Calculated properties

| Compound | Space group | Theory | Result |
|---|---|---|---|
| rhombohedral Sr-Ag compound Sr$_{3}$Ag$_{2}$ | R$\bar{3}$, no. 148 | r2SCAN | net magnetization 0.00 μB per atom |
| orthorhombic Ag-Au-Zn compound Ag$_{2}$Au$_{3}$Zn$_{3}$(112) surface | Immm, no. 71 | PBEsol | γ$_{surf}$ 1.08 J m-2 |